With DFT (r2SCAN), we obtain for hafnium tetrafluoride (HfF4) (space group P21/c, no. 14) an average Bader charge of Hf of 2.97 e and an average Bader charge of F of -0.74 e.
Calculations on wurtzite-stannite Cu2CdSiSe4 with hybrid DFT (HSE06) yield a calculated band gap of 1.6 eV.
With r²SCAN+rVV10, we obtain for BaZnSb2 (space group I4/mmm) an interband part of Im ε(ω) at a photon energy of 0.5 eV of 16, an interband part of Im ε(ω) at a photon energy of 0.75 eV of 12, an interband part of Im ε(ω) at a photon energy of 1 eV of 7.1, an interband part of Im ε(ω) at a photon energy of 1.25 eV of 3.4, an interband part of Im ε(ω) at a photon energy of 1.5 eV of 3.3 and an interband part of Im ε(ω) at a photon energy of 2 eV of 5.0.
With r²SCAN+rVV10, we obtain for C4H11N9O8 (space group P-1, no. 2) a hole effective mass at 11° from [1−10] of 3.6 m_e and a m* of holes at 28° from the a-axis of 11 m_e.
Calculations on Cs3TlMn2Cl8 (space group P-3m1, no. 164) with r²SCAN+U+rVV10 yield a magnitude of ms(Mn) with SOC of 4.27 Bohr magnetons.
With DFT (r2SCAN), we obtain for Co3SnB (space group Pm-3m, no. 221) a magnitude of ms(Co) with SOC of 0.98 Bohr magnetons and a total spin mag. moment incl. SO coupling of 2.73 μB per formula unit.
Calculations on Zr6InBi (space group Amm2, no. 38) with DFT (r2SCAN) yield a dNN(Zr–Zr) of 2.97 Å, a dNN(Zr–Bi) of 3.05 Å and a dNN(Zr–In) of 3.05 Å.
With r²SCAN+U+rVV10 shifted to the HSE06 gap, we obtain for NaTl2MnBr6 (space group P-1, no. 2) an index of refraction at 589 nm along a principal axis tilted 41° from a of 1.74, an index of refraction at 589 nm for light polarized 8° from the c-axis of 1.91 and a refractive index at 589 nm in a direction 55° from the b axis of 2.05.
With r²SCAN+rVV10, we obtain for CsNaIn2I4 (space group P2/m) an effective electron mass at 6° to the c direction of 0.35 m_e, a b-axis electron effective mass of 0.41 m_e and a mn* at 6° to the bc-plane normal of 0.96 m_e.
With DFT (r2SCAN), we obtain for NpAu2Si2 (space group I4/mmm, no. 139) a DOS at the Fermi level of 0.26 per eV per atom.
Calculations on C15H15O2RuS (space group P-1, no. 2) with r²SCAN+rVV10 yield a dNN(H–C) of 1.08 Å, a dNN(C–O) of 1.16 Å, a dNN(C–C) of 1.37 Å, a dNN(C–S) of 1.71 Å and a dNN(Ru–C) of 1.85 Å.
Calculations on YPt3Al2 (space group P63/mmc, no. 194) with DFT (r2SCAN) yield an optical absorption per unit volume of a small spherical particle in water between 400 and 700 nm of 22 μm²/μm³ and an optical absorption per unit volume of a small spherical particle in water between 700 and 1350 nm of 6.1 μm²/μm³.
With r²SCAN+rVV10, we obtain for La6As3P2S (space group C2/m, no. 12) an optical absorption per unit volume of a small spherical particle in water between 400 and 700 nm of 10 μm²/μm³ and an optical absorption per unit volume of a small spherical particle in water between 700 and 1350 nm of 2.9 μm²/μm³.
Calculations on Y3Al4Sn2 (space group P-62m, no. 189) with DFT (r2SCAN) (remark: metallic, and in good metals electrons carry most of the heat) yield a bulk-to-shear modulus ratio of 1.76, a longitudinal acoustic velocity of 5.10 km s⁻¹, a transverse speed of sound of 2.90 km s⁻¹, a Debye-averaged speed of sound of 3.23 km s⁻¹, a Debye temperature (ΘD) of 340 K and a theoretical minimum κL of 0.76 W m⁻¹ K⁻¹.
With DFT (r2SCAN), we obtain for Rb5NpO6 (space group C2/m, no. 12) an average Bader charge of Rb of 0.83 e, an average Bader charge of Np of 2.86 e and an average Bader charge of O of -1.17 e.
With DFT (r2SCAN), we obtain for Sc12CuIn3 (space group P4/mmm) a resistivity × MFP, worst axis of 33.8 ×10⁻¹⁶ Ω m² and a current spin polarisation P of 18 %.